Task: estimate the DFT (PBEsol) result for ScCuBaSe₃ (space group P2₁/m) (remark: doubtful: the gap is so narrow that the bands may be inverted).
Answer: hole effective mass (harmonic mean over directions) 0.573 mₑ

Q: What does DFT (r2SCAN) give for CdPtAgAu5 (space group Immm)?
A: The V/N is 17.4 Å³/atom.

Q: What does DFT (r2SCAN) give for Zn₂HgMgS₄ (space group P3m1)?
A: The theoretical density is 4.595 g/cm^3, the mean nearest-neighbor separation is 2.380 Å, the lattice constant a is 3.938 Å, the cell parameter along the c axis is 13.02 Å and the average distance from the S site to its 4 nearest neighbors is 2.425 Å.

Q: What does DFT (PBEsol) give for Hg₃NCl₃ (space group Pm)?
A: The incompressibility is 31 GPa.

Q: What does r2SCAN+SOC give for BaCaSnBi (space group Pmmm)?
A: The V/N is 34.2 Å³/atom.

Q: What does DFT (r2SCAN) give for BaLi₂SiS₄ (space group I4̄2m) (same cell size and shape as Li₂RaSiS₄)?
A: The mean nearest-neighbor separation is 2.384 Å and the average distance from the Ba site to its 8 nearest neighbors is 3.298 Å.

Q: What does r2SCAN+D3(BJ) give for Sc₂RbCl₇ (space group Cmmm) ((001) biaxial strain, ε∥ = +3%, ε⊥ = 0) (remark: without LO-TO splitting)?
A: The highest Γ-point phonon frequency is 275 cm⁻¹.

Task: estimate the PET-OMat-S (machine-learned potential) result for BiLi₂Rb (space group R3m).
Answer: formation enthalpy -0.45 eV per atom

Task: estimate the MS-PBEl result for GaPtNb (space group F4̄3m).
Answer: calculated minimum vertical band gap 0.669 eV

Task: estimate the vdW-DF-C09 result for Mg2Zn3Se4Te (space group Imm2).
Answer: calculated bandgap energy 1.29 eV

Q: What does DFT (PBEsol) give for AlInLi₂SeS₃ (space group Cm)?
A: The maximum phonon frequency at Γ (simulation cell) is 448.5 cm⁻¹ and the excess enthalpy over a mechanical mixture of I4̄2m Li₂InAlSe₄ and I4̄2m Li₂InAlS₄ is 2.474 meV per atom.

Q: What does DFT (PBEsol) give for ZnNi₃CuHf (space group R3m)?
A: The V/N is 12.6 Å³/atom.

Q: What does DFT (PBEsol) give for CdMg₂Se₂Te (space group Cmc2₁) (-3% [100] uniaxial strain, lateral dimensions fixed)?
A: The total (electronic + ionic) dielectric constant is 8.4.

Q: What does DFT (r2SCAN) give for In4GaP3As2 (space group R3m) (+1.5% uniaxial strain along [11-20])?
A: The E_strain is 1.578 meV per atom and the σ (uniaxial, tension positive) is 1.301 GPa.

Q: What does MS-PBEl give for AgYOSe (space group P4/nmm)?
A: The V/N is 18.4 Å³/atom.

Task: estimate the r2SCAN+rVV10 result for Pb₃In₄GeTe₄ (space group Cm).
Answer: V/N 36.0 Å³/atom

Task: estimate the mBEEF result for CdFeCs₂C₆N₆ (space group Fm3̄m) (pressurized to 2 GPa).
Answer: V/N 18.9 Å³/atom

Task: estimate the hybrid DFT (HSE06) result for Zn₃S₂Te (space group I4̄m2) (+1.2% equibiaxial strain in (001)).
Answer: V/N 22.9 Å³/atom

Q: What does DFT (r2SCAN) give for Zn2Si2PAs3 (space group C2) (+1% biaxial strain in the (001) plane) (remark: without LO-TO splitting)?
A: The highest Γ-point phonon frequency is 444 cm⁻¹.

Task: estimate the DFT (r2SCAN) result for Nb₃TaC₂Sb₂ (space group P3m1) (remark: without LO-TO splitting).
Answer: highest Γ-point phonon frequency 599 cm⁻¹

Q: What does LAK give for Ni₂W (space group P6/mmm)?
A: The calculated bandgap energy is 0.00 eV.

Q: What does DFT-LDA give for SrBa₂As₂ (space group P3̄m1)?
A: The ΘD (elastic) is 174.8 K.

Q: What does DFT (PBEsol) give for AlKSeTe (space group I2₁2₁2₁) (ε_[010] = +2.4%, uniaxial)?
A: The total (electronic + ionic) dielectric constant is 10.3.

Task: estimate the DFT (PBEsol) result for AgKCsSb (space group P2₁/m) (-2.4% equibiaxial strain in (001)).
Answer: calculated minimum vertical band gap 1.011 eV